Calculated properties

At the r2SCANh level, rhombohedral silver tantalate (space group #161) shows a formation energy per atom of -2.25 eV atom⁻¹.
According to r²SCAN, rock-salt lithium bromide (space group #225) has a formation energy per atom of -1.74 eV atom⁻¹. Experimentally, it has a formation enthalpy of -83.7 kcal/mol (single crystal, 298 K).